Computed values

| Crystal | Symmetry | Theory | Computed minimum direct band gap [eV] |
|---|---|---|---|
| monoclinic Ba3IrO6 | P21/c, #14 | DFT-HSE06 | 1.89 |